Simulation summary

Compound & System & Functional & Remark & Result \\
\hline
complexation of aqueous [CrO2(O2)(H2O)] by H2O2 to form [CrO(O2)2(H2O)] with loss of H2O & ligand, in any protonation state: peroxide & ωB97M-V/SMD//B3LYP-D4 with 12 explicit outer waters plus a DLPNO-CCSD(T) correction found without them & not checked against measurements, and ωB97M-V/SMD's mean absolute error on binding constants is 1.8 log units; a large T1 diagnostic & base-10 logarithm of the equilibrium constant at 25 °C 3.2 \\
beryllium- and hafnium-codoped wurtzite AlN, with 12.5% and 12.5% of cation sites occupied, respectively & fully relaxed Al36Be6Hf6N48 supercell, one special quasi-random structure & DFT (PBEsol) & the same calculation in r2SCAN+rVV10 missed its lab check & high-frequency relative permittivity ε∞ perpendicular to c 5.14; ion-clamped dielectric constant parallel to c 5.45 \\
bare Si(100) in the p(2×2) buckled-dimer reconstruction & O atom (bonded to C) of intact adsorbed COS, adsorbed at an areal density of 0.85/nm² & PBEsol ΔSCF on r²SCAN+rVV10 geometries & its lab check passed, but had no case like this; partly dissociated, with a bond stretched by over 18%; less sure, as electrons probably drifted into a level that the hole pulls down & O 1s binding energy (referenced to the vacuum level of the adsorbate-free surface, calibrated to one measured line) 536.27 eV \\
free-standing GeO2(100) thin film (rutile, P42/mnm, 6 cation layers) & clean surface & r²SCAN+rVV10 & not checked against measurements & interlayer spacing between cation layers 1 and 2 (numbered from the surface, averaged over both faces) 2.201 Å; interlayer spacing between cation layers 2 and 3 (numbered from the surface, averaged over both faces) 2.208 Å; interlayer spacing between cation layers 3 and 4 (numbered from the surface, averaged over both faces) 2.205 Å \\